{"compound": "OH-terminated α-cristobalite SiO2(101) with 4.9 single Si-OH groups per nm²", "system": "band of the O-H stretch of weakly hydrogen-bonded OH bonded to Si (the lower in wavenumber of 2 such; 2 modes per cell) at the reacting site before the step Ru(chd)(CO)3 → Ru(chd)(CO)2* + CO (chd = 1,3-cyclohexadiene), 1.6 nm² supercell", "method": "rev-vdW-DF2", "remark": "not checked against measurements", "out-of-plane IR intensity per cell [km/mol]": 32}
{"compound": "ferroelectric orthorhombic HfO2", "system": "substitutional N impurity at the O site complexed with a substitutional N impurity at the O site, charge +1, spin 1/2, on the O site with 3 Hf at a mean 2.10 Å and the O site with 3 Hf at a mean 2.10 Å, about C1 symmetry, nucleus: N with 1 N at 1.37 Å and 4 Hf at 2.17 to 2.90 Å, part of the defect, 1.37 Å from the atom with the most spin", "method": "HSE06 hybrid DFT", "remark": "the electron may be partly the host's own", "isotropic part of the nitrogen-14 hyperfine tensor [MHz]": 4.68, "dipolar hyperfine coupling T of ¹⁴N (A∥ = A_iso + 2T) [MHz]": 14.4, "spin density integrated over the atom's Voronoi cell [electrons]": 0.281, "spin-up minus spin-down s occupation in the atom's PAW sphere [electrons]": 0.005, "p-orbital spin population in the atom's PAW sphere [electrons]": 0.174}